Computed values

According to rev-vdW-DF2//r2SCAN+rVV10, the reaction O-H* + TiF4 → O-TiF3* + HF (first ligand exchange) on hydroxylated α-cristobalite SiO2(101) (single silanols, 4.9 OH/nm²) (simulation cell of area 1.63 nm²) (remark: r2SCAN+rVV10 missed its lab check on barriers) has a barrier height ΔE‡ referenced to the adsorbed reactant state of 0.70 eV, a transition-state energy relative to the separated reactants of -0.08 eV, a reverse barrier from the adsorbed products of 0.51 eV and an effective activation barrier E_eff (maximum height of any state above any preceding state, desorption included) of 0.84 eV.
At the HSE06 on r2SCAN geometries level, an O atom (bonded to 1 In and 2 Ga; 3.04 Å from the defect) at interstitial H (charge -1; as H on metal; nearest metals Ga at 1.9 Å, In at 1.9 Å, Ga at 3.2 Å, Ga at 3.2 Å and Ga at 3.4 Å) in amorphous InGaZnO4 (remark: such values missed their lab check; a learned potential made the glass; usually not the lowest form at this charge; includes a lasting rearrangement of the glass; the sign means little, as η is near 1) shows an oxygen-17 quadrupolar coupling C_Q of 3.54 MHz.
At the r2SCAN+rVV10 level, a Pca2_1 ZrO2 (111) slab in vacuum (3 cation layers) (c-axis polarization, per 46 Å² cell: 1 extra F⁻ on the positive side, 1 F in place of O on the negative side) (remark: not checked against measurements) shows a surface excess stress parallel to the cell edge of length 7.17 Å (positive values indicate tension) of 4.11 N/m, a surface stress ⊥ 7.17 Å cell edge (+ tensile, − compressive) of 2.94 N/m and a magnitude of the shear component of the surface stress along the 7.17 Å axis of 0.18 N/m.
At the LDA level, WS2 (3 layers, stacking AbA/CaC/AbA) (stacking written from the bottom layer up, anion sites capitalized, field D/ε0 applied normal to the layers, positive toward the top, no relaxation in the field) (remark: not checked against measurements) shows an out-of-plane electronic sheet polarizability divided by ε_0 (slope of the potential step as a function of field) of 15.53 Å.
At the rev-vdW-DF2//r2SCAN+rVV10 level, the reaction O-H* + Ru(EtCp)2 → O-Ru(EtCp)* + EtCpH (Ru(EtCp)2 = bis(ethylcyclopentadienyl)ruthenium) at a full inhibitor layer of aniline (bound by aniline + OH* → C6H6N* + H2O; 3.6 per nm²) on wurtzite CoO(0001) with 5.7 bridging OH per nm² (a model of native cobalt oxide) (supercell area of 1.40 nm²) (remark: not checked against measurements; other bonds change too; this method nearly closes the oxide's gap) shows a reaction energy to the adsorbed products, relative to the separated reactants of 1.16 eV and a ΔE_rxn (separated reactants → separated products) of 1.17 eV.
At the r2SCAN level, a substitutional gallium impurity in elemental tantalum [Im-3m, cubic] shows a relaxation volume in a 216-site supercell of -2.9 Å3, a shortest defect–Ta distance of 2.87 Å and a Bader net charge of the gallium atom forming the defect of -0.76 e.
At the harmonic transition-state theory on r2SCAN+rVV10//rev-vdW-DF2 level, the reaction Ru(CH2CHCHCH2)(PhEt)* → Ru(cyclo[C(CHCH3)CHCHCHCHCH])(CH2CHCHCH2)* + H* on Ru(0001) precovered with 10.1 H per nm² (1.59 nm² cell, PhEt: ethylbenzene) (remark: the same calculation in rev-vdW-DF2 missed its lab check on clean surfaces' barriers; the search may have missed a lower arrangement of the layer; may be too fast, as any rise to the separated fragments isn't counted) shows a 200 °C forward rate constant, log10(k/s⁻¹) of 9.2, a 300 °C forward rate constant, log10(k/s⁻¹) of 9.8, a 400 °C forward rate constant, log10(k/s⁻¹) of 10.2 and a log10 of the reactive sticking coefficient at 300 °C, neglecting site blocking by the layer of 0.0.
According to r2SCAN, Si (Fd-3m) with Ga on 1.56% of the Si sites (7.7×10²⁰ cm⁻³) (periodic array of neutral dopants, at the undoped r2SCAN lattice, no spin-orbit coupling) (remark: the same calculation in HSE06 missed its lab check) has an optical m* for p-type carriers of 0.367 m₀ and a bare free-carrier plasmon energy of 1.71 eV.
At the r2SCAN level, a copper interstitial in carbon [Fd-3m, cubic] (net charge +1 e) shows a distance between Cu and its 4 nearest C neighbours of 1.74 Å and a copper–carbon separation for the 5th to 10th closest neighbouring carbon atoms of 1.92 Å.
According to PBEsol ΔSCF on r2SCAN+rVV10 geometries, a C atom (in C6H18N3Zr; bonded to 3 H and N; one of 6 alike) of the adsorbed product of the step O-H* + Zr(NMe2)4 → O-Zr(NMe2)3* + HNMe2 on hydroxylated (-111) surface of monoclinic HfO2 with 2.3 terminal and 2.3 bridging OH groups per nm² (adsorbed at an areal density of 0.76/nm²) (remark: not checked against measurements; the product may have lower forms) has a core-level shift (CLS) of C 1s relative to C with 3 H and one N as bonded neighbours in the isolated Zr(NMe2)4 molecule of -0.28 eV.
According to PBE0-D3(BJ)/SMD//B3LYP-D4, Si–O bond cleavage in the silicon oxynitride cluster model SiF3-OSi(NH2)3 by HF2⁻ in aqueous solution (3 additional explicit H₂O, etchant at 1 mol L⁻¹, associative reaction path) (remark: this method missed its lab check) has a ΔG‡(25 °C, largest rise from reactants or any earlier minimum) of 52.6 kJ/mol and a log10(k_Eyring/s⁻¹) per bond at 25 °C with 1 mol/L etchant of 3.6.
At the r2SCAN+rVV10 level, a free-standing θ-Al2O3(001) slab (C2/m) with 6 cation layers (hkl relative to a 11.8 Å × 2.9 Å × 5.6 Å cell, unpassivated) (remark: not checked against measurements; it may have no barrier to the lower form; only metastable) shows a surface energy σ (mean of both faces) of 2.73 J m⁻², an energy relative to the bulk α (corundum, R-3c) phase of 561.8 meV per cation, a ΔE above the lowest-energy configuration found for the same film of 6 meV per cation and a magnitude of the vacuum-level step across the film of 0.00 eV.
According to HSE06-D3(BJ)//r2SCAN+rVV10, the etch step COF2(g) → COF (on 1 Ga and 1 N) + F (on 1 Ga) (COF2 breaking its C-F bond) on bare GaN(10-10) (0.99 nm² cell) (remark: not checked against measurements) has a ΔE_rxn from isolated reactants to product of -3.62 eV.
At the r2SCAN level, Cl at the Σ7 (111) twist grain boundary in fcc Cu (substitutional at Cu site, 2.58 solute atoms/nm²) (remark: the solute changed the boundary's structure) shows a shortest Cl-Cu contact of 2.37 Å, a Cl solute Bader net charge of -0.60 e and an expansion normal to the boundary relative to the clean boundary of 0.10 Å.
According to RPBE//rev-vdW-DF2, a cyclopentadienyl (Cp) adlayer on Rh(211) (A = 1.07 nm²) (remark: not checked against measurements; a forced packing, past saturation) has an E_form per adsorbate (mean, 4.7 nm⁻², reference states CH4(g), H2(g)) of 6.97 eV.
At the HSE06 (relaxed in HSE06) level, F interstitial in amorphous In-Ga-Zn-O (In:Ga:Zn = 10:1:1) (site where it relaxes to a fluoride ion in the -1 charge state, d(F–Zn) = 2.10 Å, d(F–In) = 2.17, 2.35 Å, E_F = E_C, μ_F = ½E(F2)) (remark: a learned potential made the glass; not checked against measurements; one site in one model) shows a formation energy of the defect in the -1 charge state of -2.80 eV.